Simulation summary

Calculations on an As atom occupying a N lattice site (AsN) (site 5 of 6) in Sc2GaAl3N6 (P3m1) (1/24 substitution) with AK13 yield a calculated largest energy gap near the Fermi level of 0.906 eV and a calculated energy gap between occupied and unoccupied states of 0.906 eV.
With LDA, we obtain for MgTiIrAl (F-43m) (remark: doubtful: it includes the strain energy of another functional's geometry) a formation energy from the elements of -0.67 eV per atom.
With r2SCAN+D4, we obtain for a neutral Te-on-Se antisite (TeSe) (site 7 of 7) in Ga7AlTeSe7 (P3m1) (48-atom supercell, referenced to the pure elements) a formation energy E_f of 0.60 eV.
Calculations on a neutral S vacancy (site 1 of 4) in WSSe (Pm) (24-atom cell, from the pure elements) with rSCAN (remark: doubtful: it includes the strain energy of another functional's geometry) yield a formation energy E_f of 3.59 eV.
Calculations on V3C (Pnma) with SevenNet-0 (machine-learned potential) yield an isotropic shear modulus μ (Hill approximation) of 58.52 GPa, a VRH Young's modulus of 162.2 GPa, a Poisson's ratio from the Hill-averaged bulk and shear moduli of 0.386, an isotropic aggregate VP of 7.152 km/s, a transverse elastic wave velocity in the polycrystal of 3.080 km/s and a Debye temperature from elastic wave velocities of 464.6 K.
Calculations on a neutral Pt vacancy defect (VPt) (site 5 of 5) in Pt5S5Se4Te (P3m1) (45-atom supercell) with GFN1-xTB (tight binding) yield a N(E) within ~0.4 eV of EF of 0.357 states/eV per atom.
Calculations on a (10-10) film of Ti6NiAs2 (about 12 Å thick (on the ordered crystal's own axes), with Zr for the outermost Ti) with r²SCAN yield a N(E) within ~0.2 eV of EF of 0.689 states/eV per atom, a spin polarization near EF of 9.44 % and a maximum local spin moment of 0.375 μB.
Calculations on a (100)-oriented Ca2Pd2Ag surface (Immm) (thickness t = 8.9 Å) with LDA (remark: doubtful: it includes the strain energy of another functional's geometry) yield an E_surf of 1.12 J m-2.
Calculations on Ba2PdAu6Si (R-3m) with r²SCAN yield a N(E) within ~0.4 eV of EF of 0.365 states/eV per atom.
With AM05, we obtain for a neutral O vacancy defect (VO) (site 1 of 4) in HCuTlSO5 (P21/m) (36-atom supercell, referenced to the pure elements) (remark: doubtful: it includes the strain energy of another functional's geometry) a formation energy E_f of 2.65 eV.
Calculations on a W atom occupying a Nb lattice site (WNb) (8-fold site) in TaNb6Ru7 (P-1) (1/12 substitution) with PET-OMAD-S (machine-learned potential) yield a substitution energy of 0.89 eV.
With TM, we obtain for the (001) surface of Sb5Se8 (F-43m) (5.8 Å film) (remark: doubtful: it includes the strain energy of another functional's geometry) an E_surf of 0.15 J m-2.
With AM05, we obtain for a (11-20)-oriented CoPt2Cu surface (R3m) (thickness t = 8.0 Å) a N(E) within ~0.2 eV of EF of 1.130 states/eV per atom and a maximum local spin moment of 2.010 μB.
Calculations on Ba2Fe3CuGa10 (Cm) with HSE06 yield a magnetic moment per atom of 0.51 μ_B/atom.
With GGA-PBEsol, we obtain for La8Al2Sb2SeS3 (C2/m) a V/N of 28.7 Å3/atom.
Calculations on Nb4Co3PtGe4 (Pm) with SevenNet-l3i5 (machine-learned potential) yield a transverse elastic wave velocity in the polycrystal of 2.599 km/s and a Debye temperature from elastic wave velocities of 354.3 K.
Calculations on As substituting for Po in SrPo (Fm-3m) (1 in 16) with GGA-PBEsol (remark: doubtful) yield a total spin moment per cell of 0.250 μB and a maximum local spin moment of 0.120 μB.
Calculations on a P atom occupying an O lattice site (PO) (site 3 of 4) in Ba2ZnO3 (C2/c) (1/12 substitution) with r²SCAN yield a substitution energy of 5.15 eV.
With r²SCAN, we obtain for a neutral Ta vacancy defect (VTa) (next to 8 W) in Ta4W3Ru (Pmmm) (32-atom supercell) an average outward relaxation of the first-neighbor shell around the defect of -0.044 Å and a maximum atomic displacement in the host lattice of 0.058 Å.
With GGA-PBEsol, we obtain for a neutral Cu vacancy defect (VCu) in CuSbSe (Pnma) (24-atom supercell, referenced to the pure elements) (remark: doubtful) a formation energy E_f of 0.07 eV.
Calculations on Fe4Si5Ge3 (C2) with GGA-PBEsol yield an isotropic shear modulus μ (Hill approximation) of 67.54 GPa, a VRH Young's modulus of 175.1 GPa, a maximum zone-centre phonon frequency ω_max of the modelled cell of 486.3 1/cm, an alloy formation enthalpy from the P42/mnm parent compounds FeGe2 and FeSi2 of 15.09 meV atom⁻¹, a Poisson's ratio from the Hill-averaged bulk and shear moduli of 0.296 and an isotropic aggregate VP of 6.605 km/s.
Calculations on a (100)-oriented Al5PSb4 surface (I-4) (thickness t = 19.0 Å) with r²SCAN yield an E_vac − E_CBM of 4.41 eV.
With r²SCAN, we obtain for RuRhTe4 (P21/c) a minimum atomic pair distance r_min of 2.649 Å.
With MS-B86bl, we obtain for a (110)-oriented Ni2CuSb surface (Fm-3m) (thickness t = 4.2 Å) an electron work function of 4.42 eV.
Calculations on the (010) surface of La3RuSn (P21/m) (7.2 Å film) with r²SCAN yield a N(E) within ~0.2 eV of EF of 0.762 states/eV per atom.
Calculations on a neutral O vacancy in MgLa3O (Pm-3m) (40-atom cell) with GGA-PBEsol yield a N(E) within ~0.4 eV of EF of 0.958 states/eV per atom.
Calculations on a W atom occupying a Mo lattice site (WMo) in MoPd6Zn (P4/mmm) (1/4 substitution) with GAM yield a substitution energy of 0.17 eV.
With HISS, we obtain for the (101) surface of Ti5AlSb2 (I4/mcm) (4.6 Å film) a calculated electronic band gap of 0.00 eV.
Calculations on Zr2Ti3VN8 (Cm) with PET-OMat-S (machine-learned potential) (remark: doubtful: the cell and its end members may not have kept one structure) yield an alloy formation enthalpy from the Cmcm parent compounds ZrTi2N4 and ZrV2N4 of -6.247 meV atom⁻¹.
Calculations on an As atom occupying an O lattice site (AsO) in B3 ZnO (1/16 substitution) with r²SCAN yield a lattice parameter a of 4.626 Å, a doped-site bond distance d_avg, averaged over the 4 nearest neighbours of 2.329 Å and a volume change per atom of 4.249 %.
Calculations on a La atom occupying a Ti lattice site (LaTi) in anatase (TiO2) (1/10 substitution) with GGA-PBEsol yield a substitution energy of 3.29 eV.
Calculations on As substituting for Si in Pt3Si (C2/m) (1 in 8) with HSE06 yield a substitution energy of 1.77 eV.